formula	functional	remark	energy change on segregation from the lowest-energy site in bulk Ru (negative if energetically favourable) [eV]
Re diffusion along the (11-21)[1-100] symmetric tilt grain boundary in hcp Ru	GGA-PBEsol	the same calculation in r2SCAN missed its lab check	-0.05